First-principles data

| Crystal | Space group | Theory | Remark | Energy relative to the composition-weighted average of CsAgF3 and KAgF3 in their I4/mcm forms [meV/atom] |
|---|---|---|---|---|
| CsKAg2F6 | I422 | LDA (VWN) | doubtful: it includes the strain energy of another functional's geometry | 3.278 |